First-principles data

With r2SCAN+rVV10, we obtain for ScNi4Pb [Cmmm] (on the lattice of ScNi4Ga) an electronic DOS in a window of about ±0.2 eV centered on the Fermi energy of 0.716 states/eV per atom.
With GW (G₀W₀@r2SCAN), we obtain for Y5InN6 [P2/m] a computed energy gap of 1.3 eV.
With DFT-LDA, we obtain for LiTlO [R$\bar{3}$m, rhombohedral] a mean atomic volume of 14 Å^3/atom.
With hybrid DFT (HSE06), we obtain for AgIn5S4Se4 [P-42m] a mean atomic volume of 28 Å^3/atom.